First-principles data

| Crystal | Symmetry | Theory | Small-sphere absorption in water over the 400–700 nm range [μm²/μm³] | Small-sphere absorption in water over the 700–1350 nm range [μm²/μm³] |
|---|---|---|---|---|
| hexagonal Ba₄Rh₂AgZn | P-6m2 | r2SCAN+rVV10 | 23 | 10 |